{"formula": "gaseous Ir(dmae)", "case": "name: (2-dimethylaminoethoxo)iridium", "xc": "G0W0@ωB97X-D3(BJ)//ωB97X-D3(BJ)", "remark": "not checked against measurements", "ionisation energy of occupied level 19, counted from the highest, degenerate levels grouped [eV]": 23.7, "ionisation energy of occupied level 20, counted from the highest, degenerate levels grouped [eV]": 23.9, "ionisation energy of occupied level 21, counted from the highest, degenerate levels grouped [eV]": 29.0, "ionisation energy of occupied level 22, counted from the highest, degenerate levels grouped [eV]": 29.9}
{"formula": "gaseous LaCl2(NHtBu)", "case": "name: (tert-butylamido)dichlorolanthanum", "xc": "G0W0@ωB97X-D3(BJ)//ωB97X-D3(BJ)", "remark": "not checked against measurements", "ionisation energy of occupied level 19, counted from the highest, degenerate levels grouped [eV]": 26.0, "ionisation energy of occupied level 20, counted from the highest, degenerate levels grouped [eV]": 26.4, "ionisation energy of occupied level 21, counted from the highest, degenerate levels grouped [eV]": 26.7, "ionisation energy of occupied level 22, counted from the highest, degenerate levels grouped [eV]": 27.6}